Simulation summary

1. α-cristobalite SiO2 (101) with silanol number αOH = 4.9 nm⁻² (single silanols), C atom (in C12H34HfN4; bonded to 3 H and C; one of 4 alike) of reacted Hf(NEtMe)4 (turned into C12H34HfN4 (with H2 from the slab, on O)), at a coverage of 0.61/nm²: HSE06 ΔSCF on r2SCAN+rVV10 geometries (remark: not checked against measurements; other products may be lower) C 1s XPS chemical shift with respect to C bonded to 3 H and one C in gaseous tetrakis(ethylmethylamido)hafnium 1.01 eV